Computed values

PBEsol gives rhombohedral ordered Sn<sub>0.125</sub>Si<sub>0.875</sub> [R3m] (under biaxial strain of -3% in the (0001) plane) an E<sub>strain</sub> of 23.08 meV/atom and an average in-plane normal stress (+ tensile, − compressive) of -5.701 GPa.
PBEsol predicts that tetragonal ordered Ti<sub>0.5</sub>Zr<sub>0.5</sub>SnBi [P4mm] has a volume of 23.4 Å3/atom.